Simulation summary

CuIrAl (Pmmm) was studied in PBE, where its density of states within about 0.4 eV of the Fermi level equals 0.346 states/eV per atom. Fe3Co2Ni (P4/mmm) (-3% biaxial strain in the (001) plane) was studied in revPBE, where its density of states within about 0.4 eV of the Fermi level equals 0.957 states/eV per atom, its spin polarisation near the Fermi level equals -69.43 % and its largest spin moment on one atom equals 2.805 μB. Within PBE, Ta3TiC4 (Pmmm) (remark: doubtful) is found to have a density of states within about 0.4 eV of the Fermi level of 0.330 states/eV per atom. W substituting for Nb in YNbSe4 (P2/m) (1 in 4) was studied in optB88-vdW, where its density of states within about 0.4 eV of the Fermi level equals 0.306 states/eV per atom. Neutral antisite Zr on the Rh sublattice in C16 Zr2Rh (24-site supercell) was studied in AM05, where its density of states within about 0.4 eV of the Fermi level equals 1.261 states/eV per atom. Hf2Sn2S3Te3Se2 (Pm) was studied in revPBE, where its density of states within about 0.4 eV of the Fermi level equals 0.215 states/eV per atom. Within rSCAN, 1T-niobium diselenide is found to have a density of states within about 0.4 eV of the Fermi level of 0.522 states/eV per atom. Within r2SCAN+rVV10, SrPbNb2O6 (Fm-3m) is found to have a density of states within about 0.4 eV of the Fermi level of 0.292 states/eV per atom. Within revPBE+D3(BJ), Ga2SbBi (R3m) (remark: doubtful) is found to have a density of states within about 0.4 eV of the Fermi level of 0.085 states/eV per atom. Within PBE, substitutional S on the N site in rock-salt hafnium mononitride (Fm-3m) (x_S = 3.7%) is found to have a density of states within about 0.4 eV of the Fermi level of 0.306 states/eV per atom. Within TPSS, P substituting for Sn (next to 4 Si) in Si3GeSn2 (P3m1) (25% P) (remark: doubtful) is found to have a density of states within about 0.4 eV of the Fermi level of 0.151 states/eV per atom. Within PBEsol, HfZrTi2N4 (I4/mmm) is found to have a density of states within about 0.4 eV of the Fermi level of 0.407 states/eV per atom. Within SCAN, Zn2Zr4NiPdIn2 (Amm2) is found to have a density of states within about 0.4 eV of the Fermi level of 0.580 states/eV per atom. Substitutional N on the C site (next to 4 Hf and 2 V) in VHf2NbC4 (Pmmm) (x_N = 25%) was studied in r2SCAN, where its density of states within about 0.4 eV of the Fermi level equals 0.462 states/eV per atom. Within PBE, a neutral Ni vacancy (site 1 of 2) in CoNi3Si8 (Cmmm) (24-site supercell) is found to have a density of states within about 0.4 eV of the Fermi level of 0.296 states/eV per atom. P substituting for Se (next to 3 W) in TaWS3Se (P3m1) (1 in 6) was studied in r2SCAN+D3(BJ), where its density of states within about 0.4 eV of the Fermi level equals 0.416 states/eV per atom. AuBe5-type HfNi5 was studied in PBE (remark: doubtful), where its density of states within about 0.4 eV of the Fermi level equals 1.083 states/eV per atom. A neutral Se vacancy (site 6 of 8) in TaWMo2Se8 (P3m1) (36-site supercell) was studied in optB88-vdW, where its density of states within about 0.4 eV of the Fermi level equals 0.263 states/eV per atom. A neutral Ta vacancy in TaSnS2 (P63/mmc) (32-atom cell) was studied in PBEsol, where its density of states within about 0.4 eV of the Fermi level equals 0.354 states/eV per atom. Within AM05, L12 NiPt3 (Pm-3m) is found to have a density of states within about 0.4 eV of the Fermi level of 1.450 states/eV per atom, a spin polarisation near the Fermi level of -28.22 % and a largest spin moment on one atom of 0.633 μB. VTa2NbO8 (Cmm2) was studied in PBE, where its density of states within about 0.4 eV of the Fermi level equals 0.396 states/eV per atom, its spin polarisation near the Fermi level equals 33.70 % and its largest spin moment on one atom equals 2.133 μB. CsLaSi4 (C222_1) was studied in PBE, where its density of states within about 0.4 eV of the Fermi level equals 0.313 states/eV per atom. A neutral S vacancy (next to 3 Ta) in TaMoS4 (P-6m2) (24-atom cell) was studied in optB88-vdW, where its density of states within about 0.4 eV of the Fermi level equals 0.260 states/eV per atom. Within PW91, substitutional Fe on the Pt site in PtNiSi2 (Pmn2_1) (x_Fe = 25%) is found to have a density of states within about 0.4 eV of the Fermi level of 0.311 states/eV per atom.